Formula, Case, Theory, Remark, Anion VDE [eV]
gaseous PtOCl2, name: dichlorooxoplatinum, ωB97M-V//ωB97X-D3(BJ), not checked against measurements, 4.16
gaseous CoCp(CNMe), name: (cyclopentadienyl)(methyl isocyanide)cobalt, B2GP-PLYP-D3(BJ)//ωB97X-D3(BJ), not checked against measurements; spin-contaminated; an electronic state is unsure, 1.60